DFT results

GGA-PBE predicts that Al3SbAs2 (space group P3m1) has a formation energy of -0.35 eV per atom.

GFN1-xTB (tight binding) gives W2S3Se (space group P-3m1) (remark: doubtful: it relaxed to a cell whose proportions differ from the given one's by over 8%) a volume of 17.4 Å³ per atom.